Formula	System	Functional	Remark	Residual outward E_trans of escaped BrAl (est., E_recoil = 3.392 eV) [eV]	Residual outward E_trans of escaped BrAl (est., E_recoil = 3.579 eV) [eV]	Residual outward E_trans of escaped BrAl (est., E_recoil = 4.678 eV) [eV]	Residual outward E_trans of escaped BrAl (est., E_recoil = 5.011 eV) [eV]
Br/Al(110) at a coverage of 1.1 atoms/nm²	recoil ejection of Br from the surface, topmost Br, bonded to 1 surface Al atom, initial velocity along the outward normal, 0.90 nm² supercell, T = 0 K	r²SCAN molecular dynamics	not checked against measurements	0.06	0.16	0.75	0.63